Simulation summary

At the hybrid DFT (HSE06) level, As2Ba4Se (Fd-3m) shows a formation enthalpy of -1.50 eV/atom. According to hybrid DFT (HSE06), ordered SnSi1.5Ge0.5C2 (Imm2) (remark: doubtful: it includes the strain energy of another functional's geometry) has a formation enthalpy of 0.40 eV/atom. At the DFT (r2SCAN) level, RbNa5As2 (Immm) shows a formation enthalpy of -0.50 eV/atom. According to PET-OMat-S (machine-learned potential), SSc2Si (R-3m) has a formation enthalpy of -1.27 eV/atom.